{"formula": "AlTi3", "sg": "P6_3/mmc, hexagonal", "xc": "PBEsol", "magnetic moment [μB per atom]": 0.0}
{"formula": "Pt2GeO6", "sg": "Pnnm", "xc": "r2SCAN", "formation energy from the elements [eV/atom]": -1.0}
{"formula": "chalcopyrite AlAgSe2", "experimental value": "density = 5.07 g/cm³ (chalcopyrite, X-ray)", "xc": "r2SCAN+rVV10", "density ρ [g/cc]": 5.01, "ΔE vs. competing phases [meV/atom]": -40, "E_coh [eV/atom]": 3.79}
{"formula": "Cd2MgSe2S", "sg": "Cmc2_1, orthorhombic", "xc": "HSE06", "V/N [Å³/atom]": 27}
{"formula": "Mg2SiO4", "sg": "P-3m1, trigonal", "experimental value": "Mg2SiO4 (forsterite, Pnma): density = 3.2 g/cm³", "xc": "r2SCAN", "density ρ [g/cc]": 3.20, "ΔE vs. competing phases [meV/atom]": 66, "E_coh [eV/atom]": 5.79}
{"formula": "Ca2Cd5", "sg": "Ibam", "case": "(130) surface", "xc": "r2SCAN", "remark": "perhaps lowered by a distortion", "E_surf [J/m2]": 0.6}
{"formula": "Al2PbTe4", "sg": "P4/nbm, tetragonal", "xc": "AMSET without the carriers' screening of phonons (r2SCAN's bands fitted to HSE06's, with spin-orbit coupling)", "electron mobility at 600 K (AMSET) [cm²/(V s)]": 39, "AMSET-calculated power factor (PF) at 600 K, maximised over electron concentration [μW/(cm K²)]": 3.6, "AMSET thermopower at n = 10¹⁹ cm⁻³ and T = 600 K [uV/K]": -226, "peak dimensionless figure of merit for electron carriers at 600 K with an assumed phonon thermal conductivity κ_ph": 0.18, "second-best-axis μ_n at 600 K computed with AMSET [cm²/(V s)]": 40, "Fröhlich scattering rate for electrons in the pristine material at 600 K [per ps]": 219.9}
{"formula": "K2PaF7", "sg": "C2/c", "xc": "r2SCAN", "density ρ [g/cc]": 4.81, "ΔE vs. competing phases [meV/atom]": -9, "E_coh [eV/atom]": 5.19}